r2SCAN+rVV10 gives the MgPbS₂(112̄0) surface (R3̄m) (3.9 Å film) an ionization potential of 5.6 eV.
DFT-PBEsol predicts that the ferrous pyrophosphate(010) surface (P2₁/c) (4.9 Å film) has an ionization potential of 4.9 eV.
DFT-HSE06 predicts that the In₃GaP₄(100) surface (I4̄2m) (8.7 Å film) has an ionization potential of 5.7 eV.
SG4 gives a (100)-oriented film of Ba₂Cu₂O₃ (about 13 Å thick (on the ordered crystal's own axes), with Sr for the outermost Ba) an ionization potential of 3.7 eV.